Computed values

When hafnium titanium oxide (HfTiO₄) in Pc, No. 7 (uniaxial [100] strain of +1%) is calculated with GLLB-SC, the calculated band gap Eg is 5.0 eV. In experiments on HfTiO4 (orthorhombic, Pbcn), the optical gap is 3.42 eV (nanostructure, nanocrystalline sputtered film, allowed indirect transition, optical transmission).
When Zn₃CdSSe₃ in R3m, No. 160 is calculated with DFT (PBE), the calculated band gap Eg is 1.0 eV.
We ran GW (G0W0 from PBE) on rutile GeO2 in P42/mnm (started as Pnnm) and found that its calculated band gap Eg is 3.3 eV. As measured, it has a band gap of 4.6 eV (rutile).
When indium gallium aluminum antimonide (InGa₂Al₂Sb₅) in R3m, No. 160 is calculated with DFT (PBEsol) (remark: doubtful: the gap is so narrow that the bands may be crossed or inverted), the calculated band gap Eg is 0.0 eV.